Calculated properties

hexagonal germania, Hf incorporated on the Ge sublattice, charge +1, spin 1/2, about C1 symmetry / DD-PBE0 on HSE06 geometries / total net spin on germanium atoms: -0.01 electrons / total net spin on hafnium atoms: -0.02 electrons / total net spin on oxygen atoms: 1.03 electrons